DFT results

Sr₂RhGa₆ (space group P3̄m1, trigonal), (101̄0)-oriented surface, 5.2-Å-thick slab | r2SCAN (remark: doubtful: it includes the strain energy of another functional's geometry) | surface energy σ: 0.5 J/m²
NaAg₂Cl₃ (space group I4/mmm, tetragonal), (100)-oriented surface, 7.8-Å-thick slab | HSE06 | surface energy σ: 0.3 J/m²
BaRh₂In (space group R3̄m, rhombohedral), (112̄0)-oriented surface, 4.6-Å-thick slab | SevenNet-0 (machine-learned potential) | surface energy σ: 0.9 J/m²
ScInO (space group R3̄m, rhombohedral), (101̄1)-oriented surface, 11.8-Å-thick slab | r2SCAN | surface energy σ: 0.8 J/m²
Na₂Fe₂OSe₂ (space group I4/mmm, tetragonal), (100)-oriented surface, 6.0-Å-thick slab | r2SCAN | surface energy σ: 0.7 J/m²
Mg₃IrAu₂ (space group P4/mmm, tetragonal), (110)-oriented surface, 6.6-Å-thick slab | HSE03 (remark: doubtful: it includes the strain energy of another functional's geometry) | surface energy σ: 1.2 J/m²
Ga₂BN₃ (space group Imm2, orthorhombic), (100)-oriented surface, 4.4-Å-thick slab | r2SCAN | surface energy σ: 1.8 J/m²
BiInSe3 (space group Pnma), (010) surface, 8.2 Å film | PBEsol | surface energy σ: 0.3 J/m²
MgCd₂STe₂ (space group P3m1, trigonal), (112̄0)-oriented surface, 8.8-Å-thick slab | r2SCAN+D4 | surface energy σ: 0.4 J/m²
BaZn₃Ga (space group I4mm, tetragonal), (100)-oriented surface, 4.5-Å-thick slab | PBEsol | surface energy σ: 0.9 J/m²
Pb2SnS3 (space group Immm), (100) surface, 6.2 Å film | r2SCAN | surface energy σ: 0.6 J/m²
Hf₂TiN₃ (space group P2₁/m, monoclinic), (100)-oriented surface, 16.2-Å-thick slab | r2SCAN+SOC (remark: doubtful: it includes the strain energy of another functional's geometry) | surface energy σ: 2.6 J/m²
PdCuZnAl (space group P4mm), (110) surface, 10.7 Å film | PBEsol | surface energy σ: 1.4 J/m²
Mg₂Nb₂O₇ (space group C2/m, monoclinic), (010)-oriented surface, 4.4-Å-thick slab | SevenNet-0 (machine-learned potential) | surface energy σ: 0.8 J/m²
Ru2RhCo3 (space group P3m1), (11-20) surface, 5.2 Å film | PBEsol | surface energy σ: 3.1 J/m²
CuSn₂ (space group Fm3̄m, cubic), (111)-oriented surface, 14.8-Å-thick slab | HSE06 (remark: doubtful: it includes the strain energy of another functional's geometry) | surface energy σ: 0.5 J/m²
RuRh2Ga3 (space group P4/mmm), (101) surface, 8.5 Å film | r2SCAN+D3(BJ) | surface energy σ: 2.6 J/m²
AuAl (space group Pnma, orthorhombic), (100)-oriented surface, 12.4-Å-thick slab | r2SCAN+SOC | surface energy σ: 1.2 J/m²
La₅AgIn₄ (space group P4/mmm, tetragonal), (110)-oriented surface, 5.2-Å-thick slab | HSE06 (remark: doubtful: it includes the strain energy of another functional's geometry) | surface energy σ: 0.7 J/m²
BaCuSbSe₃ (space group P2₁/m, monoclinic), (010)-oriented surface, 4.1-Å-thick slab | HISS (remark: doubtful: it includes the strain energy of another functional's geometry) | surface energy σ: 0.3 J/m²
Ru₂O₅ (space group C2/m, monoclinic), (001)-oriented surface, 9.7-Å-thick slab | r2SCAN+SOC | surface energy σ: 0.8 J/m²
barium vanadium sulfide (space group C222₁, orthorhombic), (110)-oriented surface, 17.2-Å-thick slab | MACE-MPA-0 (machine-learned potential) | surface energy σ: 0.3 J/m²
BaSrCdPBi (space group Cmc2₁, orthorhombic), (100)-oriented surface, 6.9-Å-thick slab | r2SCAN+SOC (remark: doubtful: it includes the strain energy of another functional's geometry) | surface energy σ: 0.7 J/m²
Ta₂NbRu (space group Fm3̄m, cubic), (110)-oriented surface, 9.0-Å-thick slab | HSE06 (remark: doubtful: it includes the strain energy of another functional's geometry) | surface energy σ: 2.8 J/m²
Au₂AgIn (space group I4̄m2, tetragonal), (100)-oriented surface, 10.2-Å-thick slab | PET-OMAD-S (machine-learned potential) | surface energy σ: 1.0 J/m²
Hf₂CSe (space group R3m, rhombohedral), (112̄0)-oriented surface, 8.4-Å-thick slab | PBEsol | surface energy σ: 2.3 J/m²
BaPdIn (space group P2₁3, cubic), (110)-oriented surface, 10.1-Å-thick slab | PET-OMat-S (machine-learned potential) | surface energy σ: 0.4 J/m²
Au₂Ag₇ (space group P6̄2m, hexagonal), (101̄0)-oriented surface, 6.9-Å-thick slab | EAM (force field) | surface energy σ: 1.0 J/m²
Ir₃Co (space group Imm2, orthorhombic), (100)-oriented surface, 8.1-Å-thick slab | HSE12s (remark: doubtful: it includes the strain energy of another functional's geometry) | surface energy σ: 3.0 J/m²
W₇Ag (space group Cmmm, orthorhombic), (010)-oriented surface, 6.6-Å-thick slab | EAM (force field) | surface energy σ: 2.3 J/m²
HfAg3 (space group P4/nmm), (100) surface, 9.6 Å film | PBEsol | surface energy σ: 1.5 J/m²
PdNiF₆ (space group R3̄, rhombohedral), (101̄0)-oriented surface, 4.3-Å-thick slab | PBEsol | surface energy σ: 0.7 J/m²